Simulation summary

formula, space group, method, modulus of rigidity [GPa], elastic modulus (E) [GPa]
Mg3HgS4, P-43m, r2SCAN meta-GGA, 19, 52
Sn24Ge7VTe32, R3m, r2SCAN+rVV10, 23, 58
Ba2Zn3Ge5, "P-4m2, tetragonal", r2SCAN meta-GGA, 33, 82
Al32SbN31, P-43m, r2SCAN meta-GGA, 122, 304
VP2O7, "C2/c, monoclinic", r2SCAN+U, 39, 84
CdAlSbS, "Pna21, orthorhombic", r2SCAN meta-GGA, 22, 59
La3Au4, "R-3, rhombohedral", r2SCAN meta-GGA, 21, 57
Lu16Cu15CrO48, "P1, triclinic", r2SCAN+U, 71, 185
Ca4Ti4O11, "Pm, monoclinic", r2SCAN meta-GGA, 88, 223
Ti4RuHg, P4/mmm, GGA-PBEsol, 67, 173
Zr5NbC6, "C2/m, monoclinic", DFT-LDA, 190, 459
Zr2RhAu3, "P4/mmm, tetragonal", r2SCAN meta-GGA, 13, 39
Hg24Cd7CoSe32, "Cm, monoclinic", r2SCAN+rVV10, 12, 35
Pt2Cu2Be, "I4/mmm, tetragonal", r2SCAN meta-GGA, 80, 213
Al4SiO8, C2/m, r2SCAN meta-GGA, 119, 300
ThB2C, "R-3m, rhombohedral", GGA-PBEsol, 131, 319
Ca2Ni7P4, "Pmn21, orthorhombic", r2SCAN+rVV10, 75, 192
normal spinel ZnV2O4, -, r2SCAN meta-GGA, 71, 191
UZrC2, "R-3m, rhombohedral", r2SCAN meta-GGA, 118, 287
YSiO, "P4/nmm, tetragonal", r2SCAN meta-GGA, 44, 114
Sc2MoO6, "P42/mnm, tetragonal", r2SCAN+U, 90, 234
rhombohedral Ge4Sb2Te7, -, r2SCAN+D4, 27, 66
RhCu4, I4/m, r2SCAN meta-GGA, 57, 154
SrRh3Ga2, P6/mmm, r2SCAN meta-GGA, 66, 170